* MoMnFe2 (F-43m): DFT-r2SCAN E_form 0.16 eV/atom
* Sr2Ge3Si (Fmmm): DFT-r2SCAN E_form -0.45 eV/atom
* Sc5InAl2 (I4/mcm): DFT-r2SCAN E_form -0.39 eV/atom
* LaNi4Ag (P-6m2): DFT-r2SCAN E_form -0.11 eV/atom
* Sc3CuS (Cmcm): DFT-r2SCAN E_form -0.94 eV/atom
* Sr3PdSi2 (P2_1/c): DFT-r2SCAN E_form -0.56 eV/atom
* Ba2Au4Ga3Al (P-4m2): DFT-r2SCAN E_form -0.63 eV/atom
* CaPtAl2Si (I4mm): DFT-r2SCAN E_form -0.87 eV/atom
* Mg4Rh2SnGe (P-6m2): DFT-r2SCAN E_form -0.47 eV/atom
* La4IrAg (F-43m): DFT-r2SCAN E_form -0.44 eV/atom
* Ba2Pd3Ga4Ge (P-4m2): DFT-r2SCAN E_form -0.63 eV/atom
* CrNi5 (P-62m): DFT-r2SCAN E_form 0.06 eV/atom